Q: What does DFT-LDA give for Re2Mo2S7Se [P3m1] (+3% (0001) biaxial strain)?
A: The computed bandgap is 0.00 eV.

Task: estimate the HSE result for NbInPb2O6 [Pmm2].
Answer: computed bandgap 3.46 eV

Task: estimate the HSE result for 3C-SiC [F-43m].
Answer: computed bandgap 2.38 eV
In experiments on it, the band gap is 2.36 eV (3C, approximate).

Task: estimate the PBE0@PBE result for a 2D sheet of SnS2 (strained +0.75% along both in-plane axes).
Answer: computed bandgap 3.18 eV